compound	space group	system	method	lattice thermal conductivity within one 100 nm grain (a) [W/(m K)]	lattice thermal conductivity within one 100 nm grain (b) [W/(m K)]	lattice thermal conductivity within one 100 nm grain (c) [W/(m K)]
GeO2	Ama2	at 600 K	r²SCAN	2.7	2.3	4.5
monoclinic BaCO3	-	at a temperature of 300 K	r²SCAN	2.0	2.2	1.8